Computed values

formula, space group, theory, bulk modulus B_0 [GPa], expt.
hexagonal C8CsP4Se8Ta16, P-6m2, r2SCAN, 62, -
Ba3BiAs, P21/c, r2SCAN+rVV10, 25, -
rhombohedral Cu3Ir2, R-3m, r2SCAN, 230, -
orthorhombic As2Cs3Er, Pccm, r2SCAN, 15, -
Mg9Te2Se5S2, Pmn21, r2SCAN+rVV10, 49, -
monoclinic B3CsMg4N6, P2_1/c, r2SCAN, 54, -
Na3AgGeNb2TeO12, C2, r2SCAN, 110, -
stannite copper cadmium germanium selenide, I-42m, r2SCAN, 64, -
orthorhombic AlLaPt, Pnma, r2SCAN, 98, -
monoclinic As2OsSe, P2_1/c, r2SCAN, 124, -
triclinic Ba8Ca7GdMo8NO47Sr8, P1, r2SCAN, 121, -
hexagonal C2Hf3Te, P6_3/mmc, r2SCAN, 174, -
ZrGe, Cmcm, r2SCAN, 131, -
orthorhombic LGSe, Pmc2_1, r2SCAN+rVV10, 42, -
monoclinic NTi2Zn, C2/m, r2SCAN, 153, -
hexagonal yttrium dialuminide, P6_3/mmc, r2SCAN, 84, YAl2 (Fd-3m): bulk modulus 80 GPa
hexagonal Mg2Ni, -, r2SCAN, 71, -
CaBe2As2, Pnma, r2SCAN+rVV10, 77, -
tetragonal LiMgNiO4Sc, P4/mmm, r2SCAN+U, 178, -
triclinic Co15CrF16O24Te8, P1, r2SCAN+U, 79, -
monoclinic HfO8Si2Th, C2/c, r2SCAN, 202, -
monoclinic AsBiS4, P2_1, r2SCAN+rVV10, 21, -
trigonal HNaO9SSeSr2, P3_121, r2SCAN, 55, -
tetragonal Be7Hg32Se40Tc, P-4, r2SCAN+rVV10, 56, -
tetragonal ordered In2Se1.5S1.5, I4_1md, r2SCAN, 50, -
orthorhombic CGeLa3, Pnma, r2SCAN, 60, -
tetragonal CoNPd, P4/mmm, r2SCAN, 215, -
orthorhombic AlB4Co5, Pmmm, r2SCAN, 225, -
MnFe3Al, P21/c, r2SCAN, 123, -
hexagonal HfRh2Sn, P6_3/mmc, r2SCAN, 183, -
tetragonal CdHg2Te4Zn, I-42m, r2SCAN+rVV10, 45, -
TiVMoN3, P-6, r2SCAN, 286, -